Simulation summary

1. Co7Al2 in #164: r2SCAN mean atomic volume 11.4 A^3/atom